DFT results

With HISS, we obtain for an H interstitial near where Al2SiO5 meets the (0001) face of GaN (5.0 Å from interface 1 into the amorphous Al2SiO5 layer, Ga-polar GaN(0001) in contact with a-Al2SiO5, +1 charge state bonded to 1 O, -1 charge state bonded to 1 Si) (remark: one site in one model; a metastable level in HSE06; the H stays a proton, with its electrons on the stack's own atoms; the same calculation in HSE06 missed its lab check) a transition level above valence band of GaN (0/-1) of 1.47 eV.